Computed values

Q: What does PBE0-D3(BJ)//ωB97X-D3(BJ) give for gaseous Sn(NMe2)3 (name: tris(dimethylamido)tin) (remark: not checked against measurements)?
A: The vertical ionization energy is 6.53 eV, the adiabatic ionization potential is 6.34 eV, the VEA is 1.36 eV, the adiabatic electron affinity is 2.12 eV and the VDE (anion) is 2.47 eV.

Q: What does r2SCAN+rVV10 give for a Si atom (bonded to H and 3 N) of intact adsorbed SiH(NMe2)3 on clean AlN(10-10) (adsorption density 1.08 nm⁻²) (remark: at best metastable, as a reacted form is lower)?
A: The d(Si–H) is 1.46 Å, the d_min(Si–N) is 1.71 Å, the largest bonded Si–N distance is 1.80 Å and the height along the surface normal, measured from the adsorbate-free slab's topmost heavy atom is 2.6 Å.

Q: What does HSE06 (relaxed in HSE06) give for substitutional Cl at the O site in amorphous InGaZnO4 (EF − E_CBM = 0, vs. ½Cl2 and ½O2) (remark: a learned potential made the glass; not checked against measurements; some of its traps are shallow in r2SCAN, and may ionise in a larger cell)?
A: The formation energy standard deviation among defect sites, charge -1 is 0.64 eV.

Task: estimate the optB88-vdW//rev-vdW-DF2 result for RhH(PF3)4(ads) → Rh(PF3)4(ads) + H(ads) on Si-terminated RhSi(011) (MnP type, axes b < a < c) (remark: the same calculation in rev-vdW-DF2 missed its lab check).
Answer: barrier height from the adsorbed reactant to the transition state 0.33 eV and transition-state energy referenced to the vapour-phase reactant -0.53 eV

Task: estimate the ωB97M-V/C-PCM//B3LYP-D4 result for the aqueous cleavage of the In-O bond of In(OH)2(H2O)-OGa(OH)2(H2O) (a cluster model of an oxide of In, Ga, Zn or Sn, such as IGZO or ITO) by HF (3 added explicit waters, c(etchant) = 1 mol/L, via initial addition of the new group to the metal) (remark: this method missed its lab check; includes the metal's uptake of water; the metal may hold too few waters; forms with a further bridge, which can be much lower, were left out).
Answer: relative Gibbs energy of the pre-reactive complex (25 °C, separated reactants as zero) -80.1 kJ/mol, ΔG‡ of the first step (concerted In–F formation and In–O cleavage) measured from the separated reactants at 25 °C -48.6 kJ/mol, Gibbs free energy of the intermediate (bond intact, new non-water ligand on the metal) relative to the separated reactants at 25 °C -95.8 kJ/mol, Gibbs free energy of TS2 (In–O bond cleavage) relative to the separated reactants at 25 °C -42.6 kJ/mol and relative Gibbs energy of the post-reaction complex (25 °C, separated reactants as zero) -67.3 kJ/mol

Task: estimate the transition-state theory on optB88-vdW//r2SCAN+rVV10 result for the reaction [C2H3O2]* + Ru(EtCp)2 → EtCp* + [C2H3O2]Ru(EtCp) (Ru(EtCp)2 = bis(ethylcyclopentadienyl)ruthenium) at a full inhibitor layer of acetic acid (bound by AcOH + OH* → C2H3O2* + H2O; 3.4 per nm²) on amorphous WO3 slab with a surface OH density of 4.1 per nm², modeling the native oxide on tungsten (surface cell area 1.46 nm², p = 10 Pa) (remark: not checked against measurements; from a constrained structure, not a true saddle; one patch of a glass that a learned potential made; with estimated vibrations).
Answer: log10 of the net rate per site in s⁻¹ at 150 °C, ignoring competing reactions -32.1, log10 of the net rate per site in s⁻¹ at 250 °C, ignoring competing reactions -25.4 and log10 of the net rate per site in s⁻¹ at 350 °C, ignoring competing reactions -20.8

Task: estimate the ωB97M-V//ωB97X-D3(BJ) result for the gas-phase dissociative electron attachment e⁻ + GeH3(iBu) → GeH3 + iBu⁻ (remark: not checked against measurements).
Answer: thermochemical onset at 0 K 3.12 eV

Task: estimate the rev-vdW-DF2 result for cleavage of hydrogen from surface-bound CH2NH, with CH2N and H both staying adsorbed, on TaSi2(10-12) terminated by silicon (remark: this method missed its lab check; the surface itself rearranges).
Answer: barrier height from the adsorbed reactant to the transition state 0.89 eV and transition-state energy referenced to the vapour-phase reactant -1.15 eV